First-principles data

We ran one-shot HSE06 on r2SCAN+rVV10 orbitals and geometries on a t-HfO2 (101) slab in vacuum (P42/nmc, 5 cation layers) (indices in the a, b, c = 3.6, 3.6, 5.2 Å setting, adsorbate-free) (remark: not checked against measurements) and found that its parent-crystal ΔE vs. bulk monoclinic (P21/c) is 155.5 meV per cation.
We ran r2SCAN+rVV10 on a freestanding (010)-oriented Hf0.5Zr0.5O2 thin film 2 cation layers thick, cut from the ferroelectric orthorhombic Pca2_1 phase (both faces modified, each with 2 × (2 F replacing one O) per 27 Å² cell, Hf and Zr occupying alternate planes, polar along c) (remark: not checked against measurements) and found that its parent-crystal ΔE vs. bulk monoclinic (P21/c) is 38.7 meV per cation.
When a t-ZrO2 (110) slab in vacuum (P42/nmc, 6 cation layers) (top and bottom surfaces each with 2 O swapped for as many NH per 26 Å², Miller indices of the 3.6 × 3.6 × 5.2 Å cell) is calculated with r2SCAN on r2SCAN+rVV10 geometries (remark: not checked against measurements), the parent-crystal ΔE vs. bulk monoclinic (P21/c) is 79.8 meV per cation.